Task: estimate the optB88-vdW result for substitutional Fe on the Ag site in Ag2CO3 [No. 11] (1-in-12 replacement) (remark: doubtful: the moment doesn't fit the electron count, so bands are partly filled on this k-mesh).
Answer: total magnetization of the cell 3.523 Bohr magnetons and largest local spin magnetic moment μ_spin 3.263 Bohr magnetons

Task: estimate the r²SCAN result for Rb2PdCl3I [No. 38].
Answer: electron band mass 0.90 m_e

Q: What does r²SCAN+rVV10 give for substitutional Cr on the Te site (3-fold site) in rhombohedral As2Te3 (1-in-21 replacement)?
A: The average of the 3 shortest interatomic distances from the doping site is 2.676 Å and the ΔV_atom/V_atom is -2.134 %.

Q: What does r²SCAN give for a neutral native In interstitial in Ca5In [No. 123] (24-site supercell, μ_Ca at the Ca-rich limit)?
A: The defect formation enthalpy ΔH_f is 1.12 eV.